Simulation summary

According to r2SCAN+rVV10, tris(acetylacetonato)ruthenium adsorbed on amorphous Si3N4 surface with 4.3 NH2 nm⁻² and 4.3 NH nm⁻² (cell footprint 2.33 nm²) (remark: one patch of a glass that a learned potential made; the slab has a lower form) has a nearest-neighbour distance from the molecule's O to surface H of 2.14 Å and an adsorbate net charge from Bader analysis of -0.03 e.